DFT results

Task: estimate the r²SCAN result for SnPbMg2Se2Te2 (#156) (2 + 2 superlattice) (remark: doubtful).
Answer: electron effective mass m* 0.41 mₑ

In the lab, CuInTe2 (I-42d) shows an electron mass of 0.155 m_e (density-of-states, n-type, carrier concentration vs temperature).
Task: estimate the HSE06 result for CuInTe2 (Pmn21).
Answer: electron effective mass m* 0.07 mₑ

Task: estimate the HSE06 result for ordered LuTa0.5Nb0.5O4 (#2) (2 + 2 superlattice) (remark: doubtful).
Answer: electron effective mass m* 1.98 mₑ

Q: What does r2SCAN-L give for TlRbLi2Se2 (#99)?
A: The electron effective mass m* is 0.59 mₑ.

Task: estimate the r²SCAN result for ordered PtSn0.5Ge0.5O (#7) (2 + 2 superlattice).
Answer: electron effective mass m* 0.29 mₑ

Q: What does GLLB-SC give for PNBrCl (#8) (1 + 1 superlattice) (remark: doubtful)?
A: The electron effective mass m* is 3.43 mₑ.

Q: What does GGA-PBEsol give for matlockite-type BaFI?
A: The electron effective mass m* is 0.46 mₑ.

Task: estimate the GGA-PBEsol result for ZnCdTaN3 (Cm) (2 + 2 superlattice).
Answer: electron effective mass m* 0.64 mₑ

Task: estimate the HSE06 result for ordered CsBa0.5Sr0.5Sb (#51) (2 + 2 superlattice).
Answer: electron effective mass m* 0.25 mₑ

Measurements on BaTiO3 (P4mm) find an electron mass of 6.5 m_e.
Q: What does r²SCAN give for tetragonal BaTiO3 (#99) (remark: doubtful)?
A: The electron effective mass m* is 0.67 mₑ.

Task: estimate the HSE06 result for ordered RbSr0.5Ca0.5As0.5P0.5 (#25) (1 + 1 superlattice).
Answer: electron effective mass m* 0.25 mₑ

Q: What does GGA-PBEsol give for FrCsPtH2 (I4mm) (3 + 3 superlattice)?
A: The electron effective mass m* is 0.38 mₑ.